{"formula": "tin selenohypodiphosphate (Sn2P2Se6)", "sg": "P21/c", "xc": "HSE06", "calculated least direct gap [eV]": 2.04, "expt.": "band gap = 1.73 eV (single crystal)"}
{"formula": "Cs2LiAuI6", "sg": "I4/mmm", "xc": "HSE06", "calculated least direct gap [eV]": 1.36}
{"formula": "SrCa(O2)2", "sg": "I-42d", "xc": "HSE06", "calculated least direct gap [eV]": 5.28, "density [g/cm³]": 3.83, "energy above competing phases [meV/atom]": 42}
{"formula": "NaAcRe2O6 (sodium actinium rhenium oxide)", "sg": "Pmn21", "xc": "r2SCAN", "calculated least direct gap [eV]": 1.50}
{"formula": "CaC2O5", "sg": "Cc", "xc": "r2SCAN", "calculated least direct gap [eV]": 5.84}
{"formula": "copper metavanadate (CuV2O6)", "sg": "P-1", "xc": "HSE06", "calculated least direct gap [eV]": 3.73}
{"formula": "Sr2Mn2SbAs3", "sg": "Imm2", "xc": "r2SCAN+rVV10", "calculated least direct gap [eV]": 0.42}
{"formula": "WCl6", "sg": "Cm", "xc": "HSE06", "calculated least direct gap [eV]": 2.17}
{"formula": "Rb3SbTe4", "sg": "I-43m", "xc": "r2SCAN", "calculated least direct gap [eV]": 0.89}
{"formula": "CsAu2As (cesium gold arsenide)", "sg": "Fd-3m", "xc": "HSEsol", "calculated least direct gap [eV]": 1.85, "density [g/cm³]": 6.00, "energy above competing phases [meV/atom]": 114}
{"formula": "CsGaS2-mC16", "sg": "C2/c", "xc": "HSE06", "calculated least direct gap [eV]": 4.38}
{"formula": "ZrOCl2", "sg": "P63/mmc", "xc": "HSE06", "calculated least direct gap [eV]": 3.83}